- gas-phase ligand exchange CoCp2 + AlH3 → CoHCp + AlH2Cp: ωB97X-D3(BJ) transition-state entropy at 298 K and 1 bar (relative to the separated reactants, doublet path, step 1 of 2) -146.5 J/(mol K), zero-point contribution to the transition-state enthalpy (relative to the separated reactants, doublet path, step 1 of 2) 8.9 kJ/mol
- the gas-phase dissociative ionization e⁻ + TaCl3(OiPr) → TaCl2(OiPr)⁺ + Cl + 2 e⁻: PBE0-D3(BJ)//ωB97X-D3(BJ) (remark: not checked against measurements) thermochemical threshold at 0 K 11.00 eV
- substitutional F on the O site in amorphous Ga-Zn-O (Ga:Zn = 1:2), at an O site originally bonded to Ga at 1.86 Å, Ga at 1.87 Å, Zn at 2.00 Å, Fermi level at the conduction band minimum, against ½F2 and ½O2: HISS (remark: a learned potential made the glass; not checked against measurements; one site in one model; includes a lasting rearrangement of the glass) E$_{form}$, charge state -1 0.42 eV
- reaction W((CH3)3CN)2* + O* → W(CH3C(CH2)(CH3)N)((CH3)3CN)* + OH* on W(110): harmonic transition-state theory on optB88-vdW//rev-vdW-DF2 (remark: the same calculation in rev-vdW-DF2 missed its lab check on barriers) log10 of the forward rate constant in site⁻¹ s⁻¹ at 200 °C and unit coverages -5.4, log10 of the forward rate constant in site⁻¹ s⁻¹ at 300 °C and unit coverages -2.4, log10 of the forward rate constant in site⁻¹ s⁻¹ at 400 °C and unit coverages -0.4
- amorphous SiO2 with 4.1 OH per nm², methoxo(methyl)bis(methylcyclopentadienyl)hafnium adsorbed on a full inhibitor layer of (dimethylamino)trimethylsilane (bound by SiMe3(NMe2) + H* → SiC3H9* + C2H7N; 2.8 per nm²), 1.45 nm² cell: optB88-vdW//r2SCAN+rVV10 (remark: not checked against measurements; one patch of a glass that a learned potential made; the slab has a lower form) non-dissociative adsorption energy (negative if bound) -0.97 eV
- zinc-blende GaSb (space group F-43m), Ta$_{\mathrm{i}}$ center, with the pure elements as reservoirs: rev-vdW-DF2 with HSE06 band edges (remark: an unsure finite-size correction; a lower state may be missing; not checked against measurements) defect formation energy with E$_F$ halfway between the VBM and CBM 3.67 eV, defect charge state q (E$_F$ at midgap) 1 e
- unsupported (010) nanosheet comprising 6 cationic layers of m-HfO$_2$ (P21/c), with 1 × (3 O replaced by 2 N) on each face per 26 Å² cell: HSE06 on r2SCAN+rVV10 geometries (remark: not checked against measurements) surface formation energy (mean of both faces, relative to the crystal and free NH3 and H2O at 0 K) 4.83 J/m2, total energy referenced to the monoclinic (P21/c) bulk crystal and isolated NH$_3$ and H$_2$O at T = 0 K 1325.1 meV per cation, energy of the substituted film plus released H$_2$O minus that of the bare film plus consumed NH$_3$, per 3 O replaced by 2 N 5.597 eV, magnitude of the vacuum potential step across the slab 0.00 eV, ionisation energy change ΔIE from the bare film (bulk band-edge reference, two-face average) 0.00 eV
- amorphous In-Ga-Zn-O (In:Ga:Zn = 10:1:1), In atom (bonded to 6 O; 3.80 Å from the defect) at interstitial H (charge -1; as a hydroxyl; nearest metals In at 2.4 Å, In at 2.5 Å, In at 2.6 Å, In at 2.9 Å and In at 3.1 Å): DFT-r2SCAN (remark: such values missed their lab check, which had only other elements; a learned potential made the glass; it may ionize in a larger cell; metals trap two of the electrons, and in HSE06 such forms are almost never as stable as charge +1) ¹¹⁵In nuclear quadrupole coupling constant (C_Q) -348 MHz, EFG tensor asymmetry 0.58
- LaPd$_2$In (space group P6$_3$/mmc), r2SCAN structure: LAK + Boltzmann transport with a constant mean free path (remark: the same calculation in r2SCAN missed its lab check) ordinary low-field Hall coefficient R$_H$ for B ∥ a at 295 K (negative for electrons) -2.98 ×10⁻¹⁰ m³/C, weak-field ordinary Hall constant at 295 K for a c-axis field (positive if hole-like) -2.13 ×10⁻¹⁰ m³/C, directionally averaged low-field Hall coefficient R$_0$ at T = 295 K -2.69 ×10⁻¹⁰ m³/C
- the gas-phase abstraction AlH(CH3)2 + NH2 → Al(CH3)2 + NH3: transition-state theory with Eckart tunneling on PBE0-D3(BJ)//ωB97X-D3(BJ) (remark: in ωB97M-V at 300 °C it's limited by collisions, so only an upper bound; overstated, as the saddle lies below the reactants) log10 of the high-pressure-limit rate constant (cm³ molecule⁻¹ s⁻¹) at 100 °C -9.2, log10 of the high-pressure-limit rate constant (cm³ molecule⁻¹ s⁻¹) at 200 °C -9.2, log10 of the high-pressure-limit rate constant (cm³ molecule⁻¹ s⁻¹) at 300 °C -9.1, log10 of the high-pressure-limit rate constant (cm³ molecule⁻¹ s⁻¹) at 400 °C -9.1
- Ti(C6H6) adsorbed on Si-terminated C54-TiSi2(111): r2SCAN+rVV10//rev-vdW-DF2 (remark: the same calculation in rev-vdW-DF2 missed its lab check) formation energy E$_f$ with respect to solid titanium and gaseous CH$_4$ and H$_2$ 4.91 eV
- Ta (space group Im-3m), substitutional Ir solute on the Ta site at a coherent (112) twin boundary, after sliding sideways from the ideal structure: RPBE on r2SCAN geometries (remark: not checked against measurements) E$_{seg}$ at the site nearest the fault plane, negative for binding 0.182 eV, E$_{seg}$ at the most stable site near the fault, negative for binding 0.123 eV
- bare GaAs(001)-β2(2×4), reaction Al(CH3)3(g) → Al(CH3)2* + CH3* (dissociative adsorption) at the two atoms of one dimer (bare As and bare As), the dimer is a top one, 2.55 nm² cell: HSE06-D3(BJ)//r2SCAN+rVV10 (remark: r2SCAN+rVV10 missed its lab check on barriers; a higher saddle may lie on the way) surface reaction barrier from the adsorbed reactant, E$_{act}$ 1.90 eV, relative energy of the transition state (zero = separated reactants) 0.55 eV, reverse activation barrier E$_a$(rev) 2.09 eV
- amorphous In-Ga-Zn-O (In:Ga:Zn = 2:2:1), O atom (bonded to 1 In and 2 Ga; 2.94 Å from the defect) at interstitial H (charge -1; as H on metal; nearest metals In at 1.8 Å, Ga at 2.7 Å, In at 2.9 Å, Ga at 3.3 Å and Ga at 3.7 Å): LAK on r2SCAN geometries (remark: such values missed their lab check; a learned potential made the glass; usually not the lowest form at this charge; includes a lasting rearrangement of the glass) electric quadrupole coupling constant C_Q of the O-17 nucleus 5.21 MHz
- HCO on F-precovered Ir(111) (13.6 F/nm²), 1.03 nm² cell: optB88-vdW//rev-vdW-DF2 (remark: the same calculation in rev-vdW-DF2 missed its lab check on clean surfaces) formation energy relative to CH$_4$(g), H$_2$O(g) and H$_2$(g) 0.68 eV, weakening of adsorption relative to the clean surface (positive if weaker) -0.41 eV
- one Y atom on free-standing monolayer 1T-PtSe2 with one Pt vacancy: rev-vdW-DF2 on r2SCAN+rVV10 geometries (remark: the same calculation in r2SCAN+rVV10 missed its lab check; may not be converged; the atom pulls one of the sheet's from its place) transition-state energy relative to the isolated atom, for passage through the sheet -5.01 eV, energy at the through-sheet saddle point with respect to an adatom on the defect-free sheet -0.73 eV
- wurtzite AlN, C$_{\mathrm{N}}$-V$_{\mathrm{Al}}$ pair, charge -2, atom: Al with 3 N at 1.88 to 1.95 Å and 1 C at 1.92 Å, 1.9 Å from the defect: PBEsol ΔSCF on r2SCAN geometries (remark: such values missed their lab check, which had only other elements) Al 2p core-level binding energy shift from the defect-free crystal -1.32 eV
- tetragonal (P42/nmc) phase of ZrO$_2$ doped with Mg on 6.25% of cation sites, with 3.12% of the O sites vacant for charge compensation, clamped to the polar phase's (111) plane at -2% biaxial strain, in its own lowest orientation, one quasi-random Zr30Mg2O62 cell: DFT-PBEsol (remark: the same calculation in r2SCAN+rVV10 missed its lab check) average clamped static dielectric constant 37.2, static ε$_{zz}$ at fixed strain, z along the film normal and the fourfold axis at about 55° to z 39.8, lowest principal low-frequency permittivity at constant strain, electronic plus ionic 21.6, intermediate principal value of the clamped static dielectric tensor 41.7, maximum principal value of the clamped static dielectric tensor (constant strain) 48.2
- wurtzite AlN with Ca on 8.33% of the cation sites and O on 8.33% of the anion sites, stress-free, one quasi-random Al44Ca4N44O4 cell: DFT (LDA) longitudinal wave velocity along the c axis at constant electric displacement 10.16 km s⁻¹
- amorphous TiO$_2$ with 4.1×10¹⁴ OH/cm², reaction O-H* + Ru(tmm)(CO)3 → O-Ru(CO)3(tmm·H)* (Ru(tmm)(CO)3 = tricarbonyl(trimethylenemethane)ruthenium) at a full inhibitor layer of butylphosphonic acid (bound by BuPO3H2 + OH* → PC4H10O3* + H2O; 3.4 per nm²), less one molecule per cell,, 1.46 nm² cell, gas at 10 Pa: transition-state theory on HSE06-D3(BJ)//r2SCAN+rVV10 (remark: not checked against measurements; a higher saddle may lie on the way; a lower path may exist; from a constrained structure, not a true saddle; one patch of a glass that a learned potential made; the product can fall back, so it assumes a further step that takes 1 s; the reference layer relaxed to a lower form; with estimated vibrations) log10(r$_{net}$ / s⁻¹) per site at 150 °C, competing reactions neglected -31.4, log10(r$_{net}$ / s⁻¹) per site at 250 °C, competing reactions neglected -27.9, log10(r$_{net}$ / s⁻¹) per site at 350 °C, competing reactions neglected -25.7
- aqueous cleavage of the Si-O bond of Si(OSi(OH)3)2F-OSi(OH)3 (a cluster model of SiO2) by HF, 3 further explicit waters, etchant at 1 mol/L, associative path: B3LYP-D4/C-PCM (remark: this method missed its lab check) G(top) − G(bottom) at 25 °C for the two points that set the ωB97M-V barrier 42.8 kJ mol⁻¹
- R3m-phase InGaZnO$_4$ doped on the In site at Sn/(Sn + In) = 25 at.% (3.1×10²¹ Sn atoms/cm³), crystal with Ga and Zn in separate layers, periodic array of neutral dopants, at the undoped r2SCAN lattice: DFT-r2SCAN (remark: not checked against measurements) average linear lattice expansion if the cell were free to relax 0.341 %, stress-free strain along c 0.543 %, in-plane lattice strain (⊥ c) on relaxing the cell 0.239 %, (Δa/a)/N$_{dopant}$ 1.11 Å3, calculated E$_g$(strained) − E$_g$(unstrained) for the dopant-induced lattice strain alone -0.045 eV
- reaction 2 Ru(Me-amd)2(CO)2(g) + 3 SiH4(g) → Ru2Si3(s) + 6 C2H4(g) + 4 HCN(g) + 4 CO(g) + 4 H2(g) + 4 NH3(g), Me-amd: N,N'-dimethylacetamidinate: RPBE//rev-vdW-DF2 (remark: this method missed its lab check, putting depositions too far uphill) ΔE$_{elec}$ of reaction 4.75 eV, Gibbs free energy change at 200 °C for gaseous reactants and products each at 1 bar -7.76 eV, Gibbs free energy change at 300 °C for gaseous reactants and products each at 1 bar -10.16 eV, Gibbs free energy change at 400 °C for gaseous reactants and products each at 1 bar -12.55 eV
- a-HfO$_2$/a-InGaZn$_4$O$_7$ stack, Hf atom (bonded to 5 O at 1.96 to 2.24 Å; 2.1 Å from the defect's centre; 0.6 Å into the amorphous HfO2 from the interface) at an O vacancy with added NH (charge +4; 0.4 Å into the amorphous InGaZn4O7 from the interface) in a stack: HSE06 ΔSCF (remark: atoms' shifts narrowly missed their lab check; one small model of the interface; includes a wider rearrangement of the stack; atoms move off their sites; the passivant doesn't stay bonded at the defect; the frozen core made Hf's shifts 21% too large in test molecules) change in the same atom's Hf 4f binding energy on introducing the defect 0.44 eV
- atomic H adsorbed on Si-terminated tetragonal MoSi2(112) precovered with 7.3 H per nm², 1.24 nm² cell: RPBE//rev-vdW-DF2 (remark: the same calculation in rev-vdW-DF2 missed its lab check on clean surfaces) formation energy relative to H$_2$(g) -0.16 eV, weakening of adsorption relative to the clean surface (positive if weaker) 0.31 eV
- InGaZnO$_4$ in the amorphous phase, O atom (neighbours Zn at 1.87 Å (which has 4 O), Ga at 1.89 Å (4 O), In at 2.21 Å (6 O); 2.16 Å from the defect) at an O vacancy holding two H (charge 0; as two H on metals; the missing O was bonded to 1 In and 2 Ga; nearest metals Ga at 2.0 Å, Ga at 2.0 Å, In at 2.4 Å, Zn at 2.9 Å and Zn at 3.0 Å): DFT-r2SCAN (remark: not checked against measurements; a learned potential made the glass; with the core hole its sign may differ) initial-state O 1s core-level shift (CLS) from the mean O binding energy in the defect-free film -0.12 eV, O 1s BE shift (initial state only, same atom, defective minus pristine) 0.61 eV
- orthorhombic antipolar ZrO$_2$ (space group No. 61, Pbca) containing barium on 3.12% of its cation sites and charge-balancing oxygen vacancies on 1.56% of its O sites, clamped to the polar phase's (111) plane at 0% biaxial strain, in its own lowest orientation, one quasi-random Zr31BaO63 cell: DFT (LDA) (remark: not checked against measurements) total energy relative to the ferroelectric orthorhombic (Pca2_1) film -12.2 meV per formula unit
- conversion of adsorbed CH$_3$C(O)CHC(CH$_2$)O and adsorbed oxygen into adsorbed CH$_2$C(O)CHC(CH$_2$)O and adsorbed OH on Ru(10-15): harmonic transition-state theory on optB88-vdW//rev-vdW-DF2 (remark: the same calculation in rev-vdW-DF2 missed its lab check on barriers) log10 of the forward rate constant in site⁻¹ s⁻¹ at 200 °C and unit coverages -2.3, log10 of the forward rate constant in site⁻¹ s⁻¹ at 300 °C and unit coverages 0.2, log10 of the forward rate constant in site⁻¹ s⁻¹ at 400 °C and unit coverages 1.9, common logarithm of the rate constant of the back reaction in s⁻¹ per site, at 300 °C and unit coverages -1.1
- single Ru atom adsorbed on the Cu(100) surface at a biaxial tensile strain of 3%: transition-state theory on r2SCAN+rVV10 (remark: not checked against measurements; the adatom is metastable, as it's lower once it enters or rearranges the surface; the prefactor is assumed, and may be tenfold off) adatom-surface atom exchange rate per path at 25 °C 28000 s⁻¹, adatom-surface atom exchange rate per path at 100 °C 1.2e+06 s⁻¹, adatom-surface atom exchange rate per path at 250 °C 8.8e+07 s⁻¹, adatom-surface atom exchange rate per path at 400 °C 9.4e+08 s⁻¹
- Σ9 (114)[1-10] symmetric tilt grain boundary in CsCl-type RuAl: DFT-PBEsol (remark: not checked against measurements) grain boundary energy per unit area 1.648 J/m2
- 4H-SiC (space group P6$_3$mc), F$_{\mathrm{C}}$-V$_{\mathrm{Si}}$ pair, on the hexagonal site of C and the quasi-cubic site of Si, net spin 1 μB at charge 0 and 0 μB at charge -1: DFT-HSE06 (remark: such values missed their lab check) lattice relaxation energy in charge state 0, starting from the relaxed structure of charge state -1 0.35 eV, mean number of phonons emitted (Huang–Rhys factor) on relaxing in charge state 0 from the charge -1 geometry 4.8, effective harmonic phonon energy of the q = 0 potential energy curve in the 0/-1 configuration coordinate diagram 64 meV, lattice relaxation energy in charge state -1, starting from the relaxed structure of charge state 0 0.39 eV, mean number of phonons emitted (Huang–Rhys factor) on relaxing in charge state -1 from the charge 0 geometry 5.1, effective harmonic phonon energy of the q = -1 potential energy curve in the 0/-1 configuration coordinate diagram 70 meV
- a shorted capacitor of wurtzite ZnO (0001) between N-ended NbN(111) electrodes, 8 cation planes thick, rock-salt NbN strained to fit the film, abrupt single-domain model, at the interface that the polarization points toward: r2SCAN+rVV10 (remark: not checked against measurements; an electrode reconstructed) interlayer spacing between the last cation layer of the film and the first electrode layer 1.99 Å, electrode rumpling (first atomic layer) 0.00 Å, Bader charge summed over the near half of the electrode, per interface area -1.98 e/nm², average Bader charge of the film's outermost O atoms -1.26 e, height of the film's outermost O atom relative to its last cation plane -0.65 Å